First-principles data

Task: estimate the AM05 result for Ba2Sr2Zn (I4/mmm) (+0.75% uniaxial strain along [100]).
Answer: volume 41 Å³ per atom

Task: estimate the r²SCAN result for Ga2AlN2As (P3m1, trigonal).
Answer: density of states within about 0.2 eV of the Fermi level 0.130 states/eV per atom

Q: What does vdW-DF2 give for Ca3SiO (Pnma) (-2.25% uniaxial strain along [100])?
A: The energy relative to the unstrained cell is 3.587 meV/atom and the uniaxial stress, positive in tension is -2.339 GPa.

Task: estimate the HISS result for Ba2Pt4Sn3Bi (P-4m2).
Answer: volume 25 Å³ per atom